TaNiAl2 [P4/mmm], (110) surface, 4.0 Å film by HSE03+SOC => density of states N(E) averaged over approximately EF ± 0.2 eV 0.322 states/eV per atom
TiMoN [P4/nmm, tetragonal] by LAK => density of states N(E) averaged over approximately EF ± 0.4 eV 0.517 states/eV per atom